DFT results

| formula | space group | theory | remark | magnetic moment per atom [μ_B/atom] |
|---|---|---|---|---|
| CrFeIr2 | Pmmm | PBEsol+SOC | doubtful | 0.39 |